Computed values

Q: What does r²SCAN give for the F dopant at the O site of amorphous In-Ga-O with cation ratio In:Ga = 1:2 (mean over sites, Fermi level at the conduction band minimum, against ½F2 and ½O2) (remark: a learned potential made the glass; not checked against measurements; some sites trap no further electrons; some of its traps are shallow in r2SCAN, and may ionise in a larger cell)?
A: The formation energy (charge -1) is 0.71 eV.